Calculated properties

* SmSBr in Pmmn, orthorhombic: HSE (remark: 4f levels left out) calculated lowest direct bandgap 3.69 eV
* O1-NiO2 in P-3m1: HSE calculated lowest direct bandgap 2.73 eV, calculated Eg^SOC 2.49 eV
* Yb3SbI2Br in P4/mmm, tetragonal: HSE calculated lowest direct bandgap 1.21 eV, calculated Eg^SOC 0.99 eV, calculated lowest direct bandgap including spin-orbit interaction 0.99 eV
* Cs2OsO2F4 in I4/mmm, tetragonal: r²SCAN calculated lowest direct bandgap 1.62 eV, calculated Eg^SOC 1.59 eV